With PBE+D3(BJ), we obtain for MoSeTe (P-3m1) (+1% biaxial strain in the (0001) plane) a unit cell dimension a of 3.420 Å, a length of lattice vector c of 13.17 Å, a mass per unit volume of 7.532 g/cm3, an average nearest-neighbour interatomic distance of 2.603 Å, a shortest Te–neighbor distance in the first coordination shell of 2.713 Å and a distance from tellurium to the furthest atom in its first coordination sphere of 2.713 Å.
With DFT (LDA), we obtain for Ti4CdSnC2 (P-6m2, No. 187) a unit cell dimension a of 3.077 Å, a length of lattice vector c of 13.77 Å, a mass per unit volume of 6.565 g/cm3, an average nearest-neighbour interatomic distance of 2.302 Å, a shortest Sn–neighbor distance in the first coordination shell of 2.901 Å and a distance from tin to the furthest atom in its first coordination sphere of 3.077 Å.
Calculations on ordered Ta2.5Nb0.5CN2 (Cm, No. 8) with DFT (r2SCAN) yield a unit cell dimension a of 10.49 Å, a b-axis length of 5.847 Å, a length of lattice vector c of 5.248 Å, a mass per unit volume of 12.78 g/cm3, an average nearest-neighbour interatomic distance of 2.094 Å and an interaxial angle β in the conventional cell of 119.5 deg.
With DFT (PBEsol), we obtain for NbWTi2O8 (Pm, No. 6) ((100)-plane biaxial strain: +1.2%) a unit cell dimension a of 4.684 Å, a b-axis length of 2.926 Å, a length of lattice vector c of 9.614 Å, a mass per unit volume of 6.308 g/cm3, an average nearest-neighbour interatomic distance of 1.959 Å and a shortest O–neighbor distance in the first coordination shell of 1.909 Å.
Calculations on TiMoC (I-4m2, No. 119) ((001)-plane biaxial strain: -1%) with DFT (PBE) yield a unit cell dimension a of 4.224 Å, a length of lattice vector c of 8.653 Å, a mass per unit volume of 6.704 g/cm3, an average nearest-neighbour interatomic distance of 2.056 Å, a shortest Mo–neighbor distance in the first coordination shell of 2.012 Å and a distance from molybdenum to the furthest atom in its first coordination sphere of 2.117 Å.
Calculations on HfZr2Ta5Si4 (Cmm2, No. 35) with DFT (r2SCAN) yield a unit cell dimension a of 5.131 Å, a b-axis length of 9.028 Å, a length of lattice vector c of 8.802 Å, a mass per unit volume of 11.22 g/cm3 and an average nearest-neighbour interatomic distance of 2.649 Å.
With DFT (PBEsol), we obtain for willemite-II Si3N4 a unit cell dimension a of 6.457 Å, a mass per unit volume of 3.461 g/cm3, an average nearest-neighbour interatomic distance of 1.748 Å and a shortest distance between silicon and a neighbouring atom of 1.748 Å. In experiments on Si3N4 (hexagonal), the density is 3180 kg/m³.
With DFT (PBE), we obtain for Mg6ZnS7 (R-3m, No. 166) a unit cell dimension a of 3.683 Å, a length of lattice vector c of 63.09 Å, a mass per unit volume of 2.928 g/cm3 and an average nearest-neighbour interatomic distance of 2.600 Å.
Calculations on Ta2MoCo9 (R-3m, No. 166) ([0001] axis strained uniaxially by +0.8%) with DFT (PBEsol) yield a unit cell dimension a of 5.054 Å, a length of lattice vector c of 18.57 Å, a mass per unit volume of 11.99 g/cm3, an average nearest-neighbour interatomic distance of 2.455 Å, a shortest Mo–neighbor distance in the first coordination shell of 2.527 Å and a distance from molybdenum to the furthest atom in its first coordination sphere of 2.536 Å.
With DFT (PBEsol), we obtain for HfZrN2 (P-6m2) (-1.6% uniaxial strain along [1-100]) a unit cell dimension a of 3.108 Å, a length of lattice vector c of 5.429 Å, a mass per unit volume of 10.78 g/cm3, an average nearest-neighbour interatomic distance of 2.234 Å, a shortest N–neighbor distance in the first coordination shell of 2.227 Å and a distance from nitrogen to the furthest atom in its first coordination sphere of 2.278 Å.
With PBE+U, we obtain for Dy5Eu5Ge6 (Amm2, No. 38) a unit cell dimension a of 6.801 Å, a b-axis length of 15.05 Å and a length of lattice vector c of 8.805 Å.
Calculations on BaCrSiO5 (C2/c, No. 15) with PBE+U yield a unit cell dimension a of 6.892 Å, a b-axis length of 9.190 Å, a length of lattice vector c of 7.165 Å and an interaxial angle β in the conventional cell of 113.5 deg.
With DFT (PBEsol), we obtain for Zn6S2Se3Te (Cm, No. 8) ([010] axis strained uniaxially by -2.4%) a unit cell dimension a of 13.19 Å, a b-axis length of 3.882 Å, a length of lattice vector c of 11.36 Å, a mass per unit volume of 5.185 g/cm3, an average nearest-neighbour interatomic distance of 2.383 Å and a shortest S–neighbor distance in the first coordination shell of 2.318 Å.
Calculations on Ta6CN2 (C2/m) (-2.4% biaxial strain in the (001) plane) with DFT (r2SCAN) yield a unit cell dimension a of 10.88 Å, a b-axis length of 3.026 Å, a length of lattice vector c of 7.428 Å, a mass per unit volume of 15.69 g/cm3, an average nearest-neighbour interatomic distance of 2.165 Å and a shortest Ta–neighbor distance in the first coordination shell of 2.163 Å.
With DFT (PBE), we obtain for LaYTa2O8 (C2, No. 5) ((001)-plane biaxial strain: +0.75%) a unit cell dimension a of 7.219 Å, a b-axis length of 11.41 Å, a length of lattice vector c of 5.157 Å, a mass per unit volume of 7.399 g/cm3, an average nearest-neighbour interatomic distance of 1.982 Å and a shortest O–neighbor distance in the first coordination shell of 1.868 Å.
With DFT (PBE), we obtain for Al3B2P2As3 (R3m, No. 160) a unit cell dimension a of 3.726 Å, a length of lattice vector c of 46.57 Å, a mass per unit volume of 3.463 g/cm3, an average nearest-neighbour interatomic distance of 2.199 Å, a shortest As–neighbor distance in the first coordination shell of 2.090 Å and a distance from arsenic to the furthest atom in its first coordination sphere of 2.489 Å.
Calculations on Na2NiCoAs2 (P-4m2, No. 115) ((110)-plane biaxial strain: -2.25%) with DFT (PBE) yield a unit cell dimension a of 3.946 Å, a length of lattice vector c of 6.755 Å, a mass per unit volume of 4.951 g/cm3, an average nearest-neighbour interatomic distance of 2.559 Å, a shortest Ni–neighbor distance in the first coordination shell of 2.373 Å and a distance from nickel to the furthest atom in its first coordination sphere of 2.373 Å.
With DFT (PBE), we obtain for δ-Al3Ni2 a unit cell dimension a of 4.042 Å, a length of lattice vector c of 4.906 Å, a mass per unit volume of 4.744 g/cm3, an average nearest-neighbour interatomic distance of 2.444 Å, a shortest Ni–neighbor distance in the first coordination shell of 2.442 Å and a distance from nickel to the furthest atom in its first coordination sphere of 2.741 Å. Experimentally, it has a = 4.036, c = 4.897 Å (D5_13) and a density of 4.9 g/cm³.
With DFT (LDA), we obtain for SiCO4 (Cmmm, No. 65) (under 15 GPa) a unit cell dimension a of 5.645 Å, a b-axis length of 5.590 Å, a mass per unit volume of 4.454 g/cm3 and a ΔV/V_0 of -7.719 %.
With DFT (PBE), we obtain for ordered GaSb0.75As0.25 (Cm, No. 8) ((001)-plane biaxial strain: -1%) a unit cell dimension a of 15.84 Å, a b-axis length of 4.266 Å, a length of lattice vector c of 7.458 Å, a mass per unit volume of 5.326 g/cm3, an average nearest-neighbour interatomic distance of 2.586 Å and a shortest Sb–neighbor distance in the first coordination shell of 2.633 Å.
With DFT (PBEsol), we obtain for SrPtSb (P-6m2, No. 187) ((0001)-plane biaxial strain: -0.75%) a unit cell dimension a of 4.477 Å, a length of lattice vector c of 4.484 Å, a mass per unit volume of 8.630 g/cm3, an average nearest-neighbour interatomic distance of 2.864 Å, a shortest Pt–neighbor distance in the first coordination shell of 2.585 Å and a distance from platinum to the furthest atom in its first coordination sphere of 2.585 Å. Experimentally, unstrained SrPtSb (ordered AlB2 type, P-6m2) has a = 4.504, c = 4.507 Å.
Calculations on Mn2PtNi (Pmmm) (+1.5% biaxial strain in the (001) plane) with DFT (LDA) (remark: doubtful) yield a unit cell dimension a of 2.587 Å, a b-axis length of 3.651 Å, a length of lattice vector c of 4.934 Å, a mass per unit volume of 12.96 g/cm3, an average nearest-neighbour interatomic distance of 2.263 Å and a shortest Pt–neighbor distance in the first coordination shell of 2.467 Å.
Calculations on MnFePt2 (Pmmm) (+1.6% uniaxial strain along [010]) with DFT (PBE) yield a unit cell dimension a of 2.760 Å, a b-axis length of 3.754 Å, a length of lattice vector c of 5.518 Å, a mass per unit volume of 14.55 g/cm3, an average nearest-neighbour interatomic distance of 2.704 Å and a shortest Fe–neighbor distance in the first coordination shell of 2.701 Å.
With DFT (r2SCAN), we obtain for PbCd5S2Se4 (Cm, No. 8) a unit cell dimension a of 18.84 Å, a b-axis length of 4.307 Å, a length of lattice vector c of 8.752 Å, a mass per unit volume of 5.462 g/cm3, an average nearest-neighbour interatomic distance of 2.619 Å and an interaxial angle β in the conventional cell of 100.3 deg.